DFT results

Pca2₁ HfO2 with Sc on 3.12% and Nb on 3.12% of the cation sites, stress-free, one quasi-random Hf30ScNbO64 cell, uniform polarization reversal with the polar and spacer layers swapping roles
functional: DFT-LDA
remark: not checked against measurements
relative energy of the reversed state (initial state = 0, dopants not redistributed): -0.1 meV per formula unit
spontaneous polarization Ps (half the switched charge along c): 57.1 μC/cm2

polar orthorhombic (Pca21) ZrO2 with La on 6.25% of the cation sites and Nb on 6.25% of the cation sites, stress-free, one quasi-random Zr28La2Nb2O64 cell, uniform polarization reversal through the tetragonal structure
functional: DFT (PBEsol)
remark: not checked against measurements
relative energy of the reversed state (initial state = 0, dopants not redistributed): -5.5 meV per formula unit
spontaneous polarization Ps (half the switched charge along c): 51.9 μC/cm2

Pca2₁ HfO2 with 6.25% Yb on cation sites, compensated by vacancies on 1.56% of O sites, stress-free, one quasi-random Hf30Yb2O63 cell, uniform polarization reversal with the polar and spacer layers swapping roles
functional: DFT-LDA
remark: not checked against measurements
relative energy of the reversed state (initial state = 0, dopants not redistributed): 15.9 meV per formula unit
spontaneous polarization Ps (half the switched charge along c): 52.0 μC/cm2

polar orthorhombic (Pca21) ZrO2 with Si on 6.25% of the cation sites, (001) film at -2% biaxial strain, one quasi-random Zr30Si2O64 cell, uniform polarization reversal through the tetragonal structure
functional: r²SCAN+rVV10
remark: not checked against measurements
relative energy of the reversed state (initial state = 0, dopants not redistributed): 6.8 meV per formula unit
spontaneous polarization Ps (half the switched charge along c): 50.5 μC/cm2

Pca2₁ Hf0.5Zr0.5O2 with Y on 3.12% and Ta on 3.12% of the cation sites, stress-free, one quasi-random Hf15Zr15YTaO64 cell, uniform polarization reversal with the polar and spacer layers swapping roles
functional: r2SCAN meta-GGA
remark: not checked against measurements
relative energy of the reversed state (initial state = 0, dopants not redistributed): -0.1 meV per formula unit
spontaneous polarization Ps (half the switched charge along c): 51.4 μC/cm2

Pca2₁ Hf0.5Zr0.5O2 with 3.12% Mg on cation sites, compensated by vacancies on 1.56% of O sites, stress-free, one quasi-random Zr16Hf15MgO63 cell, uniform polarization reversal with the polar and spacer layers swapping roles
functional: DFT (PBEsol)
remark: not checked against measurements
relative energy of the reversed state (initial state = 0, dopants not redistributed): 18.4 meV per formula unit
spontaneous polarization Ps (half the switched charge along c): 50.8 μC/cm2

Pca2₁ HfO2 with 3.12% Ba on cation sites, compensated by vacancies on 1.56% of O sites, (111) film at +2% biaxial strain, one quasi-random Hf31BaO63 cell, uniform polarization reversal with the polar and spacer layers swapping roles
functional: DFT-LDA
remark: not checked against measurements
relative energy of the reversed state (initial state = 0, dopants not redistributed): 18.8 meV per formula unit
spontaneous polarization Ps (half the switched charge along c): 48.5 μC/cm2

polar orthorhombic (Pca21) Hf0.5Zr0.5O2 with Gd on 3.12% of the cation sites, Sc on 3.12% of the cation sites and compensating vacancies on 1.56% of the O sites, stress-free, one quasi-random Hf15Zr15GdScO63 cell, uniform polarization reversal with the polar and spacer layers swapping roles
functional: r2SCAN meta-GGA
remark: not checked against measurements
relative energy of the reversed state (initial state = 0, dopants not redistributed): 10.1 meV per formula unit
spontaneous polarization Ps (half the switched charge along c): 46.8 μC/cm2